Calculated properties

tetragonal NaCa2AcO4 [No. 139] was studied in r2SCAN meta-GGA, where its distance to the next valence band equals 0.00 eV.
tetragonal KTl3F6 [No. 87] was studied in r2SCAN meta-GGA, where its distance to the next valence band equals 0.25 eV.
hexagonal K3Mo2O7Br [No. 194] was studied in r2SCAN meta-GGA, where its distance to the next valence band equals 0.00 eV.
triclinic NaLiB2N2H10 [No. 2] was studied in r2SCAN+rVV10, where its distance to the next valence band equals 0.01 eV.
Within r2SCAN+rVV10, orthorhombic SrAu2GeSe4 [No. 23] is found to have a distance to the next valence band of 0.98 eV.
monoclinic Zn2Pd3O8 [No. 12] was studied in r2SCAN meta-GGA, where its distance to the next valence band equals 0.11 eV.
Within r2SCAN meta-GGA, tetragonal Rb2PdCl2F4 [No. 139] is found to have a distance to the next valence band of 0.00 eV.
rhombohedral Sc2S3 [No. 166] was studied in r2SCAN+rVV10, where its distance to the next valence band equals 0.30 eV.
monoclinic MgSn(PO4)2 [No. 12] was studied in r2SCAN meta-GGA, where its distance to the next valence band equals 0.43 eV.
Within r2SCAN+rVV10, monoclinic C13H9ClN2O2 [No. 4] is found to have a distance to the next valence band of 0.00 eV.
Within r2SCAN+rVV10, rhombohedral RbTmSeS [No. 160] is found to have a distance to the next valence band of 0.00 eV.
monoclinic Tl2PdF4 [No. 12] was studied in r2SCAN meta-GGA, where its distance to the next valence band equals 0.38 eV.
Within r2SCAN meta-GGA, monoclinic BaGaF5 [No. 4] is found to have a distance to the next valence band of 0.00 eV.
NaNbO3 (phase Q) was studied in r2SCAN meta-GGA, where its distance to the next valence band equals 0.00 eV.
cubic Fr2KYI6 [No. 225] was studied in r2SCAN+rVV10, where its distance to the next valence band equals 0.00 eV.
Within r2SCAN+rVV10, Rb2ErInI6 [R-3] is found to have a distance to the next valence band of 0.80 eV.